α-Al$_{2}$O$_{3}$, manganese substituting for aluminum, charge +1, spin 3/2, about C3 symmetry, nucleus: O with 1 Mn at 1.87 Å and 3 Al at 1.88 to 2.02 Å, 1.87 Å from the atom with the most spin, mean of 3 alike by DFT-HSE06 => smallest-magnitude principal value of the ¹⁷O hyperfine tensor -2.32 MHz, ¹⁷O principal hyperfine coupling constant (middle by magnitude) -4.85 MHz, ¹⁷O A-tensor eigenvalue of largest magnitude 7.52 MHz, core spin-polarisation contribution to A$_{iso}$(¹⁷O) 0.55 MHz
amorphous Ga-Zn oxide (Ga:Zn = 1:1), O atom (neighbours Ga at 1.89 Å (which has 4 O), Ga at 1.90 Å (4 O), Ga at 1.99 Å (4 O), Zn at 2.48 Å (4 O); 2.62 Å from the defect) at an O vacancy (charge +2; the missing O was bonded to 1 Ga and 3 Zn; nearest metals Ga at 2.2 Å, Zn at 2.7 Å, Zn at 2.8 Å, Zn at 2.8 Å and Zn at 3.1 Å) by r2SCAN with a full core hole (remark: such values missed their lab check; a learned potential made the glass; includes a lasting rearrangement of the glass) => O K-edge absorption onset shift relative to the same atom without the defect 0.37 eV, centre-of-gravity shift of the O K-edge absorption spectrum with respect to the same atom in the defect-free cell -0.19 eV
a-GeO$_{2}$, one H2 molecule, at one cell's lowest site, centred 2.91 Å from the nearest atom of the undisturbed glass, closest contact H to O 2.69 Å by rev-vdW-DF2 on r2SCAN+rVV10 geometries (remark: not checked against measurements; a learned potential made the glass) => solution energy E$_{sol}$ (gas-phase reference, negative = bound) -0.11 eV
gas-phase formation of Al(NH$_{2}$)$_{3}$ and CH$_{4}$ from Al(CH$_{3}$)(NH$_{2}$)$_{2}$ and NH$_{3}$ by protonolysis by PW6B95-D3(BJ)//ωB97X-D3(BJ) (remark: the same calculation in ωB97M-V missed its lab check on activation energies) => enthalpy of activation at 298 K (singlet pathway, from separated reactants) 47.6 kJ mol⁻¹
monoclinic HfO$_{2}$ (space group P2$_{1}$/c, no. 14), palladium substituting for hafnium, charge +2, spin 1, about C1 symmetry, nucleus: O with 3 Hf at 2.03 to 2.19 Å, 2.7 Å from the atom with the most spin by DFT-HSE06 => p-orbital spin population in the atom's PAW sphere 0.061 electrons
bixbyite In$_{2}$O$_{3}$ (space group Ia$\bar{3}$, no. 206), nitrogen substituting for oxygen neighboring zinc substituting for indium, charge +2, spin 1, on the In site with 6 O at a mean 2.19 Å, about C1 symmetry, nucleus: Zn with 4 O at 1.98 to 2.10 Å and 1 N at 2.21 Å, part of the defect, 2.21 Å from the atom with the most spin by PBEsol on HSE06 geometries (remark: the isotropic part lacks core polarization) => isotropic part of the zinc-67 hyperfine coupling 2.07 MHz, ⁶⁷Zn dipolar hyperfine coupling T (A∥ = a$_{iso}$ + 2T) 2.29 MHz
Cl-covered Co(0001) at a coverage of 1.6 Cl atoms/nm², starting from the clean surface, 0.63 nm² cell by RPBE//r2SCAN+rVV10 (remark: r2SCAN+rVV10 missed its lab check on level shifts) => surface work function 4.81 eV, change in surface work function compared with the surface before modification -0.02 eV
Si, substitutional germanium neighboring a silicon interstitial, net spin 1 μB at charge +1 and 0 μB at charge 0, in a metastable form at charge +1 by DFT-r2SCAN (remark: it has rearranged away from the named sites; one charge is never the lowest (negative U)) => configuration-coordinate difference ΔQ between the q = +1 and q = 0 equilibrium geometries 4.91 amu^½ Å, ΔR$_{max}$ between charge states +1 and 0 0.65 Å
SiH3CH3 adsorbed on Si-terminated tetragonal WSi2(112) precovered with 8.0 Cl per nm², 1.24 nm² cell by rev-vdW-DF2 (remark: the surface itself rearranges; the layer rearranges into a lower form than its reference; may include a further rebuilding of the surface) => q$_{Bader}$(ads) 0.00 e, adsorption-induced work function change 0.07 eV, upper end of the adsorbate's harmonic vibrational spectrum 3027 cm-1
Pt (space group Fm$\bar{3}$m, no. 225), diffusion of interstitial iodine, on the way I takes a site of Pt and pushes that atom out by r2SCAN + harmonic transition-state theory (remark: not checked against measurements; run without spin, though r2SCAN would give the crystal moments; the small cell strains the interstitial, raising its energy; the small cell strains the saddle, raising its energy; one saddle of the network is mostly a move of host atoms, with an assumed prefactor; most of the impurity would be trapped at vacancies, so a measured diffusivity would be lower) => log10 of the diffusion coefficient in m²/s at 100 °C -12.9, log10 of the diffusion coefficient in m²/s at 400 °C -9.9, log10 of the diffusion coefficient in m²/s at 800 °C -8.6, Arrhenius activation energy E$_{a}$ of diffusion at 400 °C 0.49 eV, log₁₀ of the diffusivity prefactor in m²/s at 400 °C -6.2
TiSi2 (space group Fddd), randomly placed Cr atoms on Ti sites, 11.9 per 100 lattice sites, or 36% of the Ti sites, begun with parallel moments by r2SCAN on PBEsol geometries (remark: this functional tends to overestimate metals' moments) => Fermi-level DOS per atom 0.34 states/(eV atom)
wurtzite GaN (space group P63mc), B on Ga's site next to interstitial N, charge -1, Cs symmetry, atom: the defect's N, with 1 B, 1 N and 1 Ga as neighbours by DFT-r2SCAN => on-site force constant along the stiffest axis (all other atoms fixed) 51.6 eV/Å², intermediate principal value of the onsite force-constant tensor Φ$_{ii}$ (all other atoms clamped) 27.0 eV/Å², minimum principal value of the onsite force-constant tensor Φ$_{ii}$ (all other atoms clamped) 3.65 eV/Å²
amorphous ternary oxide containing gallium and zinc in a mole ratio of 1 to 2, Zn atom (bonded to 4 O; 3.87 Å from the defect) at interstitial H (charge +1; as a hydroxyl; nearest metals Zn at 2.4 Å, Zn at 2.5 Å, Ga at 2.6 Å, Zn at 2.7 Å and Ga at 3.4 Å) by DFT-r2SCAN (remark: not checked against measurements; a learned potential made the glass; includes a lasting rearrangement of the glass; without the cell's charged background, about 0.2 eV higher per unit of positive charge; with the core hole its sign may differ) => initial-state Zn 1s core-level binding energy shift relative to the Zn average in the defect-free film 0.28 eV, initial-state Zn 1s core-level binding energy shift relative to the same atom in the defect-free structure -0.06 eV
oxygen vacancy near the interface between amorphous Al$_{2}$O$_{3}$ and SnO(001), 2.8 Å into the SnO from interface 2, at a site bonded to 4 Sn, Fermi level at the VBM of SnO, against O2 molecules by HSE06+D3(BJ) (remark: one site in one model; not converged with the cell's size; not checked against measurements) => E$_{f}$ (q = +2) 4.29 eV
Be-doped SiGe (F-43m, 3.7×10²⁰ cm⁻³, 1.56% of Si sites substituted), ordered alloy, periodic array of neutral dopants, at the undoped r2SCAN lattice, no spin-orbit coupling by DFT-r2SCAN (remark: not checked against measurements) => Fermi level penetration into the valence band (rigid bands of the pure host, same hole density) 0.296 eV, rigid-band density of states at the Fermi level of the undoped host at the same hole concentration 4e+21 per eV per cm³
layered hexagonal (held flat) AlN with Mg on 12.5% of the cation sites and Hf on 12.5% of the cation sites, with the dopants confined to every second basal plane, stress-free, Al36Mg6Hf6N48 cell by HSE06 on r2SCAN+rVV10 geometries (remark: not checked against measurements) => valence band edge relative to the wurtzite VBM, with levels aligned at the anions 0.46 eV, ΔCBM vs. wurtzite, anion alignment -0.52 eV
Si dangling bond back-bonded to three O atoms near the interface of SiO$_{2}$ on Si$_{0.75}$Ge$_{0.25}$(110) strained to Si, 4.3 Å into the amorphous SiO2 from interface 2, total charge 0, reaction: Si• + H2S → Si-SH + H by r2SCAN+rVV10 (remark: one path at one site in one model; the bonds that change differ from those named; an end point may not be fully relaxed; may include a change elsewhere in the stack; only one step of a longer route, starting from an intermediate; not checked against measurements) => apparent activation energy relative to the separated neutral dangling bond and gas-phase H$_{2}$S 0.26 eV, final-state energy relative to the isolated neutral dangling bond and gas-phase H$_{2}$S -0.08 eV
gaseous SnH2Et, name: ethyldihydridotin by binary-encounter-Bethe (BEB) theory on G0W0 levels//ωB97X-D3(BJ) (remark: this method missed its lab check) => maximum total EI cross section 11.6 Å²
clean Ge(111)-2×2 with adatoms, reaction SiH2Br2(g) → SiH2Br* + Br* (dissociative adsorption; SiH2Br goes to the Ge rest atom and Br to the Ge adatom) at an adatom and the nearest rest atom (bare Ge and bare Ge), 1.66 nm² cell by transition-state theory on RPBE//r2SCAN+rVV10 (remark: r2SCAN+rVV10 missed its lab check on barriers) => log10 of the gas-surface reaction rate in s⁻¹ per free site at a reactant gas pressure of 1 Torr and 300 °C -4.5, log10 of the gas-surface reaction rate in s⁻¹ per free site at a reactant gas pressure of 1 Torr and 400 °C -3.7, log10 of the gas-surface reaction rate in s⁻¹ per free site at a reactant gas pressure of 1 Torr and 500 °C -3.1
an SnS-type monolayer of Sn2SSe (Sn and S above, Sn and Se below), lowest form kept from a search in a 2×2 cell, on the polar form's lattice, space group P1 by r2SCAN+rVV10 (remark: not checked against measurements; only roughly relaxed, and may have returned to the polar or another known form) => energy referenced to the polar state 27.00 meV per 4-atom cell, absolute potential difference between the vacua on its two sides 0.01 V, thickness from atomic positions (z$_{max}$ − z$_{min}$) 2.95 Å
2H-MoSe$_{2}$ (P63/mmc) with 6.25% of the Se atoms replaced by Te (2.0×10²¹ cm⁻³), bulk layered crystal, periodic array of neutral dopants, at the undoped r2SCAN+rVV10 lattice, no spin-orbit coupling by r2SCAN on r2SCAN+rVV10 geometries (remark: not checked against measurements) => number of free carriers each dopant contributes to the host bands 0.00
gaseous SiMe3Et, name: ethyltrimethylsilane by binary-encounter-Bethe (BEB) theory on G0W0 levels//ωB97X-D3(BJ) (remark: this method missed its lab check) => maximum total EI cross section 19.4 Å²
wurtzite AlN (space group P63mc), S on N's site next to a vacancy of Al, charge -1, spin 1/2, about C1 symmetry, nucleus: Al with 4 N at 1.87 to 1.89 Å, 1.89 Å from the atom with the most spin by PBEsol on HSE06 geometries => ²⁷Al quadrupolar coupling constant 3.94 MHz, spin density integrated over the atom's Voronoi cell 0.004 electrons
Al4Sb3As (space group P-43m), Pd on Al's site, an ordered alloy by DFT-HSE06 => minimum Pd–As interatomic distance in charge state +1 2.46 Å, Pd displacement from the ideal lattice site, charge state +1 0.26 Å
amorphous oxide with a metal composition of In:Ga:Zn = 3:2:1, In atom (bonded to 5 O at 2.10 to 2.31 Å), defect-free, quenched sample 5 by r2SCAN with semicore states (remark: such values missed their lab check, which had only other elements; a learned potential made the glass) => quadrupole coupling constant C_Q of ¹¹⁵In -188 MHz
amorphous ternary oxide containing indium and gallium in a mole ratio of 1 to 5, In atom (bonded to 5 O at 2.06 to 2.33 Å), defect-free, quenched sample 7 by LAK on r2SCAN geometries (remark: such values missed their lab check, which had only other elements; a learned potential made the glass) => quadrupole coupling constant C_Q of ¹¹⁵In 195 MHz
a free-standing (101) film of 6 cation layers cut from tetragonal (P42/nmc) ZrO2, indexed on a 3.6 × 3.6 × 5.2 Å cell, bare, doped with 1 Ca for Zr and 1 O vacancy per 45 Å² cell, dopants in the outermost cation layer by one-shot HSE06 on r2SCAN+rVV10 orbitals and geometries (remark: not checked against measurements; the k-mesh can miss a band edge) => ionization energy of the surface near the dopants 7.22 eV, energy from the valence band maximum to the vacuum level at the far face 7.76 eV, EA (surface nearest the dopants) 1.86 eV, surface electron affinity on the side of the slab furthest from the dopant atoms 2.40 eV, calculated energy band gap (counting any surface states) 5.36 eV
bare Ni(111), ordered monolayer of the phosphonic acid C6H7O3P (R-PO(OH)2 → RPO3H* + ½ H2, R = phenyl) by optB88-vdW on rev-vdW-DF2 geometries (remark: this kind of calculation missed its lab check) => grafting density giving the lowest per-molecule energy (of 3.21, 3.85 and 4.81) 3.85 molecules/nm²
interface-adjacent H interstitial at the coherent Al$_{0.5}$Ga$_{0.5}$N/GaN(0001) heterointerface, 6.3 Å into the Al0.5Ga0.5N from interface 1, the Ga face, (0001), of GaN against Al0.5Ga0.5N, bonded to 1 Ga + 1 N at charge +1, bonded to 1 Al + 2 Ga at charge -1 by HISS (remark: one site in one model; shallow levels aren't counted; its depth differs with its charge) => lowest-energy charge state with the Fermi level at the GaN valence band edge 1 e, charge state with the lowest formation energy for E$_{F}$ at the CBM of GaN -1 e
aqueous conversion of [WO2(C7H4O3)(OH)(H2O)]⁻ (distorted octahedral, singlet, ligand bound by 1 carboxyl O and 1 phenolic O) to [WO2(C7H5O3)(OH)2]⁻ (trigonal bipyramidal, singlet, ligand bound by 1 carboxyl O, protonated at phenolic O), balanced by liquid water; ligand, in any protonation state: salicylate by r2SCAN-D4/SMD//B3LYP-D4 with no outer waters (remark: not checked against measurements) => ΔG⦵ at 25 °C 4.6 kJ mol⁻¹
GaAs (space group F$\bar{4}$3m, no. 216), As-site P impurity at the Lomer edge dislocation with Ga core, Burgers vector 1/2⟨110⟩, line along ⟨110⟩, glide plane (001), core structure: 5/7 ring, one defect per 16.0 Å of line by HSE06 on r2SCAN geometries (remark: the same calculation in r2SCAN missed its lab check in Si; the crystal between the cell's cores is strongly sheared) => defect–dislocation binding energy at E$_{F}$ = E$_{V}$ + 0.28 eV, positive for attraction 0.20 eV, defect–dislocation binding energy at E$_{F}$ = E$_{V}$ + 0.69 eV, positive for attraction 0.20 eV
a 3-atom Nb cluster on Ir(111), lowest form found, unreacted with the surface by r2SCAN+rVV10 (remark: this method missed its lab check) => energy per atom to break the cluster up completely into isolated adatoms on the surface -0.36 eV, E_(N−1) + E$_{1}$ − E$_{N}$ (adsorbed clusters and isolated adatom) -0.53 eV, excess energy per atom relative to the bulk metal 0.03 eV, cohesive energy per atom of the adsorbed cluster, including its bonding to the surface, vs. free atoms (positive = bound) 6.73 eV